| compound | space group | case | functional | result |
|---|---|---|---|---|
| GaAl4Sb5 | I-4 | temperature: 300 | HSE06 hybrid DFT | κ<sub>L</sub> along the highest-κ<sub>L</sub> direction (HSE06, 300 K) 41.55 W/m-K; κ<sub>L</sub>,avg (300 K, isotopically pure, BTE, HSE06) 41.86 W/m-K; HSE06-BTE ratio of four-phonon to total scattering for heat-conducting modes at T = 300 K 13.5 %; mean free path above which phonons carry half of the heat at 300 K (Boltzmann transport, HSE06) 924.7 nm; κ<sub>L</sub> along a at 300 K (HSE06, BTE) 41.55 W/m-K; HSE06-BTE κ<sub>l</sub> ∥ b at 300 K 41.55 W/m-K |
| sphalerite ZnTe | - | - | HSE06 hybrid DFT | κ<sub>L</sub> along the highest-κ<sub>L</sub> direction (HSE06, 300 K) 17.35 W/m-K |
| orthorhombic YBO<sub>3</sub> | Cmcm | - | HSE06 hybrid DFT | κ<sub>L</sub> along the highest-κ<sub>L</sub> direction (HSE06, 300 K) 9.23 W/m-K |
| rhombohedral Y<sub>6</sub>UO<sub>12</sub> | R-3 | - | HSE06 hybrid DFT | κ<sub>L</sub> along the highest-κ<sub>L</sub> direction (HSE06, 300 K) 5.47 W/m-K |
| orthorhombic Y<sub>2</sub>ZrO<sub>5</sub> | Pnma | - | HSE06 hybrid DFT | κ<sub>L</sub> along the highest-κ<sub>L</sub> direction (HSE06, 300 K) 7.30 W/m-K |
| spinel MgSc<sub>2</sub>Te<sub>4</sub> | - | - | HSE06 hybrid DFT | κ<sub>L</sub> along the highest-κ<sub>L</sub> direction (HSE06, 300 K) 4.07 W/m-K |
| orthorhombic Y<sub>2</sub>HfO<sub>5</sub> | Pnma | - | HSE06 hybrid DFT | κ<sub>L</sub> along the highest-κ<sub>L</sub> direction (HSE06, 300 K) 7.99 W/m-K |
| BaCa2Si3O9 | P-1 | - | HSE06 hybrid DFT | κ<sub>L</sub> along the highest-κ<sub>L</sub> direction (HSE06, 300 K) 2.28 W/m-K |
| orthorhombic BaY<sub>2</sub>O<sub>4</sub> | Pnma | - | HSE06 hybrid DFT | κ<sub>L</sub> along the highest-κ<sub>L</sub> direction (HSE06, 300 K) 8.14 W/m-K |
| rhombohedral ZnAlSbTe | R3m | - | HSE06 hybrid DFT | κ<sub>L</sub> along the highest-κ<sub>L</sub> direction (HSE06, 300 K) 16.05 W/m-K |
| monoclinic CaScAlSiO<sub>6</sub> | P2<sub>1</sub>/c | - | HSE06 hybrid DFT | κ<sub>L</sub> along the highest-κ<sub>L</sub> direction (HSE06, 300 K) 6.41 W/m-K |
| trigonal Lu<sub>2</sub>O<sub>2</sub>S | P-3m1 | - | HSE06 hybrid DFT | κ<sub>L</sub> along the highest-κ<sub>L</sub> direction (HSE06, 300 K) 15.67 W/m-K |
| monoclinic Mg<sub>2</sub>ZnTe<sub>3</sub> | Cc | - | HSE06 hybrid DFT | κ<sub>L</sub> along the highest-κ<sub>L</sub> direction (HSE06, 300 K) 11.41 W/m-K |
| orthorhombic Y<sub>2</sub>TiO<sub>5</sub> | Pnma | - | HSE06 hybrid DFT | κ<sub>L</sub> along the highest-κ<sub>L</sub> direction (HSE06, 300 K) 3.82 W/m-K |
| gittinsite (CaZrSi<sub>2</sub>O<sub>7</sub>) | - | - | HSE06 hybrid DFT | κ<sub>L</sub> along the highest-κ<sub>L</sub> direction (HSE06, 300 K) 4.16 W/m-K |